crystal  symmetry  theory  largest local moment [μ_B]  magnetic polarization J [T]  spin polarization ratio at the Fermi energy (absolute value) [%]  energy of the lowest non-ferromagnetic order relative to the ferromagnetic state [meV per magnetic atom]
tetragonal AuV2F3  I4/mmm  r2SCAN+U  2.05  0.00  0.0  -34